According to WC, PbSnO3 (lead metastannate) (space group No. 221) (under 5 GPa pressure) has an electron band mass of 0.23 m₀.

At the r²SCAN level, cubic barium zirconium oxide (-2.4% [110] uniaxial strain, lateral dimensions fixed) shows an electron band mass of 0.49 m₀.

At the r²SCAN+D3(BJ) level, MgZnSn2O6 (space group R3) (+1.5% biaxial strain in the (0001) plane, other dimensions held) shows an electron band mass of 0.25 m₀.

At the GGA-PBEsol level, Al2PAs (space group R3m) (at 2 GPa) shows an electron band mass of 0.31 m₀.

According to GFN1-xTB (tight binding), 4H-elemental silicon (space group No. 194) (ε_biax = +3% in the (11-20) plane) has an electron band mass of 0.39 m₀. In the lab, unstrained Si (phase not stated) shows an electron mass of 0.19 m_e (smallest effective mass).

According to DFT-LDA, WO2Cl2 (tungstyl chloride) (space group No. 26) (remark: doubtful) has an electron band mass of 0.64 m₀.

According to optB88-vdW, Hf4Pt3NiGe4 (space group No. 160) has an electron band mass of 1.13 m₀.

At the GGA-PBE level, Mg2Cd2SiGeO8 (space group No. 44) shows an electron band mass of 0.28 m₀.

At the GGA-PBE level, Y4InN5 (space group R-3m) (on the lattice of Sc4InN5) shows an electron band mass of 0.25 m₀.

According to PBE+D4, Ga2SiO5 (space group Pnma) has an electron band mass of 0.35 m₀.

According to vdW-DF, GeSi2N4 (space group P21/m) has an electron band mass of 0.51 m₀.

According to RPBE, Sc2GaAlO6 (space group No. 187) (under 12 GPa pressure) has an electron band mass of 0.62 m₀.

According to GGA-PBEsol, Zn2ScAl3O8 (space group No. 8) has an electron band mass of 0.33 m₀.

At the PBE+D3 level, Sn2S3Se (space group No. 6) (ε_biax = +2% in the (100) plane) (remark: doubtful) shows an electron band mass of 0.34 m₀.

According to GLLB-SC, HgZnS2 (space group No. 186) (under 4.5 GPa pressure) has an electron band mass of 0.13 m₀.

According to GGA-PBEsol, Ca2BiNbO6 (space group No. 25) (remark: doubtful) has an electron band mass of 2.26 m₀.

At the GGA-PBEsol level, HfZrO4 (space group P21/m) (+0.5% uniaxial strain along [100]) shows an electron band mass of 0.83 m₀.

At the r²SCAN+rVV10 level, ZrSiC2 (space group No. 160) shows an electron band mass of 0.51 m₀.

At the DFT-LDA level, InTaCl8 (space group P2) (remark: doubtful: it relaxed to a cell whose proportions differ from the given one's by over 8%) shows an electron band mass of 1.51 m₀.

At the DFT-LDA level, TiSiO4 (space group F-43m) (on the lattice of SnSiO4) shows an electron band mass of 3.78 m₀.

At the DFT-LDA level, ScInSi2O7 (space group No. 5) shows an electron band mass of 0.54 m₀.

At the SCAN level, Sc3In2Al3N8 (space group No. 8) (remark: doubtful) shows an electron band mass of 1.33 m₀.

According to rev-vdW-DF2, Sn2SiS4 (space group No. 14) (ε_[010] = +1.5%, uniaxial) (remark: doubtful) has an electron band mass of 0.82 m₀.

At the rSCAN level, InGaSTe (space group No. 31) (ε_[100] = +3%, uniaxial) shows an electron band mass of 0.25 m₀.